Within rev-vdW-DF2, an ordered monolayer of the thiol C18H38S (R-SH → RS* + H*, R = octadecyl, H* on a surface anion) on (-111) face of bare monoclinic HfO2 (4.58 molecules per nm², 2 per cell) (remark: protons moved, so the layer isn't quite the equation's product) is found to have a number of gauche bonds in the tails of 0 per cell, a mean number of bonds to the surface of 1 per molecule and a mean bond length from the molecule's S to the surface's Hf of 2.76 Å.
Cl loss from SiClN(C(CH3)(NCH(CH3)2))(CH(CH3)2)* to give SiN(C(CH3)(NCH(CH3)2))(CH(CH3)2)* + Cl* on NiSi(111) (Ni/Si-terminated) was studied in harmonic transition-state theory on RPBE//rev-vdW-DF2, where its log10 of the backward rate constant in s⁻¹ (300 °C, per site at unit coverages) equals -1.1.
the rupture of the Ge–H bond in Ge(OH)3-H on reaction with F⁻ in aqueous medium (3 further explicit waters, etchant at 1 mol/L, associative path) was studied in PBE0-D3(BJ)/SMD//B3LYP-D4 (remark: this method missed its lab check), where its Gibbs energy of the reactant complex relative to the separated reactants (25 °C) equals 15.1 kJ/mol, its Gibbs energy of the first transition state relative to the separated reactants (Ge-F forms, 25 °C) equals 34.5 kJ/mol, its Gibbs energy of the first intermediate relative to the separated reactants (adduct, 25 °C) equals 30.7 kJ/mol, its Gibbs energy of the second transition state relative to the separated reactants (Ge-H breaks, 25 °C) equals 136.0 kJ/mol, its Gibbs energy of the second intermediate relative to the separated reactants (with the bond broken and a new group on the center, 25 °C) equals 125.0 kJ/mol and its Gibbs energy of the third transition state relative to the separated reactants (2 H transfers, 25 °C) equals 135.2 kJ/mol.
Within rev-vdW-DF2, dissociation of adsorbed SiBr2N(CH3)2 into SiBrN(CH3)2* and Br* on Si-terminated C54 TiSi2(111) is found to have a Si-Br distance in the transition state (breaking bond) of 3.03 Å, a magnitude of the transition state's imaginary frequency (rigid slab) of 80 cm-1, a net Bader charge on the adsorbate in the transition state of -0.84 e and a zero-point correction to the forward barrier of -0.02 eV.
Within r2SCAN+rVV10//rev-vdW-DF2, HCl on Ni(111) (remark: the same calculation in rev-vdW-DF2 missed its lab check) is found to have an adsorption energy (negative if bound) of -0.32 eV.
Within PBE0-D3(BJ)//ωB97X-D3(BJ), the gas-phase dissociative ionization e⁻ + Hf(NEtMe) → Hf⁺ + NEtMe + 2 e⁻ (remark: not checked against measurements; an atom's spin-orbit lowering may be too small) is found to have a thermochemical threshold energy at 0 K of 10.42 eV.
Hf0.5Zr0.5O2 with the monoclinic P21/c structure, Pb acceptors on 6.25% of the cation sublattice, O-site vacancies (3.12%) providing charge compensation (stress-free, one quasi-random Hf15Zr15Pb2O62 cell) was studied in LDA (remark: not checked against measurements), where its energy relative to the polar Pca21 phase equals -19.9 meV per formula unit.
Within ωB97M-V//ωB97X-D3(BJ), the gas-phase dissociation Ru(acac)(CO)2 → Ru(acac)(CO) + CO (acac: acetylacetonato) (remark: not checked against measurements; far from the other functionals) is found to have a bond dissociation energy at 0 K of 2.12 eV.
gaseous CoF2(OH) (name: difluoro(hydroxo)cobalt) was studied in CCSD(T)//ωB97X-D3(BJ) (remark: not checked against measurements; a ground state's spin is unsure), where its adiabatic ionization energy equals 11.70 eV.
Within HSE06+D3(BJ)//r2SCAN+rVV10, Al4 cluster adsorbed on Si(111) with 1 ML H (H to top Si atom ratio of 1:1) (lowest form found, unreacted with the surface) (remark: the same calculation in r2SCAN+rVV10 missed its lab check; rests on an intact structure that is metastable against reacting with the surface; the flat form may be barely stable, or a saddle; the flat form isn't level) is found to have a binding energy per atom against free atoms (positive if bound) of 1.91 eV and an energy to split into adsorbed clusters of 2 and 2 atoms of 2.08 eV.
Within r2SCAN, gold (Au) in Fm-3m (remark: not checked against measurements) is found to have a bulk ballistic conductance per area at 300 K (along [110]) of 0.902 ×10¹⁵ S/m².
Within PBEsol ΔSCF on r2SCAN geometries, substitutional Cl on the C site complexed with substitutional N on the C site in 4H-carborundum (4H polytype, charge 0, on the C site with 4 Si at 1.88 to 1.90 Å, atom: N with 3 Si at 1.74 to 1.78 Å, part of the defect) (remark: such values missed their lab check) is found to have a core-level N 1s binding-energy shift (relative to N on C's site at charge +1) of -1.90 eV.